{"compound": "(0001)-oriented trigonal Ni5Ga2Te2 surface", "space_group": "P-3m1", "method": "r²SCAN", "work function [eV]": 4.46}
{"compound": "(1 0 0)-oriented monoclinic TaW2GeSi5 surface", "space_group": "C2", "method": "r²SCAN", "work function [eV]": 4.37}
{"compound": "(0 1 7)-oriented orthorhombic Fe5CoB2 surface", "space_group": "Pmmn", "method": "r²SCAN", "work function [eV]": 4.84}
{"compound": "molybdenum (Mo)", "system": "(2 1 1) facet", "method": "r²SCAN", "work function [eV]": 4.09, "lab value": "work function = 4.6 eV (bcc, single crystal, (211) face, clean surface, relative to the tip's average work function, probe-hole field emission microscopy)"}
{"compound": "(1 0 0)-oriented tetragonal Y4GaSe3 surface", "space_group": "I4/mmm", "method": "r²SCAN", "work function [eV]": 3.10}
{"compound": "ScMgAl2", "space_group": "P4/mmm", "system": "(111) surface", "method": "r²SCAN", "work function [eV]": 3.93}
{"compound": "(1 3 1)-oriented orthorhombic Zr6WRe2 surface", "space_group": "Cmcm", "method": "r²SCAN", "work function [eV]": 3.21}
{"compound": "(10-11)-oriented hexagonal ScW2C3 surface", "space_group": "P63/mmc", "method": "GGA-PBEsol", "work function [eV]": 4.14}
{"compound": "Ta3N", "space_group": "R-3c", "system": "(11-23) surface", "method": "r²SCAN", "work function [eV]": 4.47}
{"compound": "(1 1 0)-oriented orthorhombic RuOsSi4 surface", "space_group": "Cmce", "method": "r²SCAN", "work function [eV]": 4.94}
{"compound": "(1 1 0)-oriented tetragonal HfZn2Al surface", "space_group": "P4/mmm", "method": "GGA-PBEsol", "work function [eV]": 4.20}
{"compound": "(0 1 0)-oriented orthorhombic MoBeSi surface", "space_group": "Fdd2", "method": "GGA-PBEsol", "work function [eV]": 4.33}